Calculated properties

formula, symmetry, case, method, remark, result
Zn₂Cd₃TeSe₄, No. 44, Cuᵢ defect, r2SCAN, -, relaxation volume of one Cu interstitial 17.4 Å3; change in total magnetic moment of the cell on adding one Cu atom 0.00 μ_B
MgCdTe2, P-4m2, interstitial Cu, r2SCAN+rVV10, -, relaxation volume of one Cu interstitial 12.7 Å3; change in total magnetic moment of the cell on adding one Cu atom 0.00 μ_B
Cd₃Se₂S, No. 9, Cuᵢ defect, r2SCAN+rVV10, -, relaxation volume of one Cu interstitial 17.4 Å3; change in total magnetic moment of the cell on adding one Cu atom 0.00 μ_B
Zn₂CdMgSe₄, No. 121, Cuᵢ defect, r2SCAN+rVV10, -, relaxation volume of one Cu interstitial 16.9 Å3; change in total magnetic moment of the cell on adding one Cu atom 0.00 μ_B
alpha-NbO₂, No. 88, Cuᵢ defect, r2SCAN, -, relaxation volume of one Cu interstitial 8.8 Å3; change in total magnetic moment of the cell on adding one Cu atom 0.00 μ_B
AlInO₂, No. 166, Cuᵢ defect, r2SCAN, -, relaxation volume of one Cu interstitial 20.3 Å3; change in total magnetic moment of the cell on adding one Cu atom 0.00 μ_B
bixbyite In₂O₃, -, Cuᵢ defect, r2SCAN, -, relaxation volume of one Cu interstitial 16.0 Å3; change in total magnetic moment of the cell on adding one Cu atom 0.00 μ_B
hexagonal InGdO₃, -, Cuᵢ defect, r2SCAN, -, relaxation volume of one Cu interstitial 11.3 Å3; change in total magnetic moment of the cell on adding one Cu atom 0.00 μ_B
LaPd2Pt3, P6/mmm, interstitial Cu, r2SCAN, with one Pd atom pushed out of its site, relaxation volume of one Cu interstitial 5.6 Å3
Hg3BeSe4, I-42m, interstitial Cu, r2SCAN+rVV10, -, relaxation volume of one Cu interstitial 19.1 Å3; change in total magnetic moment of the cell on adding one Cu atom 0.00 μ_B
Ga₅Gd₃O₁₂ garnet, -, Cuᵢ defect, r2SCAN, -, relaxation volume of one Cu interstitial 20.4 Å3; change in total magnetic moment of the cell on adding one Cu atom 0.93 μ_B
Fe5AlSi4, P4/mmm, interstitial Cu, r2SCAN, -, relaxation volume of one Cu interstitial 24.1 Å3; change in total magnetic moment of the cell on adding one Cu atom 0.68 μ_B
Zr7O8N4, P1, interstitial Cu, r2SCAN, -, relaxation volume of one Cu interstitial 8.2 Å3; change in total magnetic moment of the cell on adding one Cu atom 0.00 μ_B
AlIn₃N₄, No. 8, Cuᵢ defect, r2SCAN, -, relaxation volume of one Cu interstitial 18.3 Å3; change in total magnetic moment of the cell on adding one Cu atom 0.00 μ_B
V₂TaC₂, No. 166, Cuᵢ defect, r2SCAN, with one C atom pushed out of its site, relaxation volume of one Cu interstitial 10.5 Å3
Zr5N6, C2/m, interstitial Cu, r2SCAN, -, relaxation volume of one Cu interstitial 2.3 Å3; change in total magnetic moment of the cell on adding one Cu atom 0.00 μ_B